{"compound": "orthorhombic InAgSeS", "space_group": "I212121", "method": "HSE06 with spin-orbit coupling where it matters, at 300 K", "HSE06 density-of-states hole mass mdh [mₑ]": 0.71}
{"compound": "rhombohedral Ga4ZnAs4S", "space_group": "R3m", "method": "HSE06 with spin-orbit coupling where it matters, at 300 K", "HSE06 density-of-states hole mass mdh [mₑ]": 0.46}